GGA-PBE run on MoWO₆, two-dimensional crystal finished: cell parameter a = 3.715 Å, lattice parameter b = 3.849 Å, ⟨dNN⟩ = 1.784 Å, vertical distance between the top and bottom atoms = 6.456 Å, shortest O–X distance (X in the first shell) = 1.678 Å, longest O–neighbour distance in the first coordination sphere = 2.042 Å
GGA-PBE run on TaNiAl (Amm2) finished: cell parameter a = 7.985 Å, lattice parameter b = 5.019 Å, cell parameter along the c axis = 8.467 Å